First-principles data

- PbCdTe2 in R-3m, No. 166, (10-10) slab, thickness t = 3.9 Å: PBE surface formation energy 0.28 J m-2
- SnO2 in P3121, No. 152, (0001) slab, thickness t = 12.5 Å: PBEsol+D3(BJ) (remark: doubtful: it includes the strain energy of another functional's geometry) surface formation energy 0.46 J m-2
- ordered Cd0.5Zn0.5Te in R3m, No. 160, (11-20) slab, thickness t = 9.0 Å: PBE surface formation energy 0.19 J m-2
- rutile GeO2 in P42/mnm, (001) surface, 5.8 Å film: r²SCAN surface formation energy 1.40 J m-2
- ordered Mg0.5Cd0.5S in P3m1, No. 156, (11-20) slab, thickness t = 4.0 Å: PET-OMAD-S (machine-learned potential) surface formation energy 0.43 J m-2
- AgAl in R-3m, (10-11) surface, 10.2 Å film: r²SCAN (remark: doubtful: it includes the strain energy of another functional's geometry) surface formation energy 0.91 J m-2
- Ta2O5 in Cmmm, (100) surface, 9.7 Å film: MACE-MPA-0 (machine-learned potential) surface formation energy 0.69 J m-2
- Sr2TiSnO6 in I4/m, (100) surface, 8.5 Å film: PBE surface formation energy 0.95 J m-2
- TlSe-type TlInS2, (100) slab, thickness t = 15.5 Å: r²SCAN surface formation energy 0.21 J m-2
- Ta2NbC3 in Immm, No. 71, (001) slab, thickness t = 4.8 Å: PBE surface formation energy 3.45 J m-2
- Sr2LaTaAs4 in C2/m, No. 12, (100) slab, thickness t = 14.3 Å: r²SCAN (remark: doubtful: it includes the strain energy of another functional's geometry) surface formation energy 1.24 J m-2
- NbW2MoSi8 in Cmmm, (010) surface, 11.9 Å film: r²SCAN (remark: doubtful: it includes the strain energy of another functional's geometry) surface formation energy 2.40 J m-2